MS-B86bl run on tetragonal Rh2AuGe (P4/mmm, no. 123), in the unit cell of Rh2CuGe finished: calculated bandgap energy = 0.00 eV
DFT (PBEsol) run on rhombohedral Au2PdSn (R3m, no. 160), in the unit cell of Au2CuSn finished: ab-plane ρ × λ = 9.832 10⁻¹⁶ Ω m², bulk resistivity × MFP, c direction = 9.481 10⁻¹⁶ Ω m²